First-principles data

Formula; Case; Functional; Remark; Result
an O vacancy near the interface of SiO2 on Si(111); 1.0 Å into the amorphous SiO2 from interface 2, at a site bonded to 2 Si; HSE06 hybrid DFT; "one site in one model; one charge is only metastable; this method missed its lab check"; "thermodynamic transition level ε(+1/0) relative to the Si valence band maximum -2.14 eV; E_CBM(Si) − ε(+1/0) 3.27 eV; +1/0 trap level above the valence band edge of amorphous SiO2 1.49 eV; thermodynamic transition level (+1/0), energy below the conduction band minimum of amorphous SiO2 5.98 eV"
Si dangling bond (backed by two Si and one O) with B in place of the Si near the interface of HfO2/SiO2 on Si(001); 0.6 Å deep in Si, interface 1, top SiO2/Si(001) interface; HSE06 hybrid DFT; "one site in one model; one charge is only metastable; its depth differs with its charge; this method missed its lab check"; "thermodynamic transition level ε(+2/0) relative to the Si valence band maximum -0.83 eV; thermodynamic transition level ε(+1/0) relative to the Si valence band maximum -1.72 eV"